We ran r2SCAN+rVV10 on a Fm-3m Ir2P(100)/Fm-3m LuS(100) stack and found that its interface separation energy is 3.98 J m⁻², its minimum atom–atom distance between film and substrate is 2.86 Å and its contact potential difference is 2.83 eV.
We ran r2SCAN+rVV10 on a Fm-3m Au(100)/Amm2 KNbO3(010) stack, fit 3 (remark: this method failed a lab check: work of separation) and found that its interface separation energy is 0.614 J m⁻².
We ran r2SCAN+rVV10 on a Cmc21 Sr2Nb2O7(010)/I4/mmm Sr2TiO4(001) stack and found that its interface separation energy is 1.07 J m⁻², its minimum atom–atom distance between film and substrate is 2.47 Å and its interface dipole barrier is 1.14 eV.
When a P3121 Te(10-10)/Pm-3m ScF3(100) stack is calculated with r2SCAN+rVV10, the interface separation energy is 0.313 J m⁻², the minimum atom–atom distance between film and substrate is 2.96 Å and the interface dipole barrier is -1.01 eV.